Crystal & Symmetry & Case & Functional & Result \\
\hline
WB₂(2 1 0) surface & Pmmn & - & r²SCAN & WF 4.08 eV \\
CsAsO₃ & P4̄2₁c & temperature: 300 & r²SCAN & r2SCAN-BTE phonon thermal conductivity at 300 K, maximised over all directions 0.51 W m⁻¹ K⁻¹; isotope-pure κ_ph at T = 300 K, averaged over directions (BTE, r2SCAN) 0.48 W m⁻¹ K⁻¹; relative weight of four-phonon processes in the scattering of heat-conducting phonons at 300 K (r2SCAN Boltzmann transport) 21.0 %; Λ at κ_cum/κ_L = 0.5 (r2SCAN phonon BTE, 300 K) 5.4 nm; BTE-calculated LTC along the a axis at 300 K using r2SCAN 0.51 W m⁻¹ K⁻¹; b-axis lattice thermal conductivity at 300 K from the Boltzmann transport equation with r2SCAN 0.51 W m⁻¹ K⁻¹ \\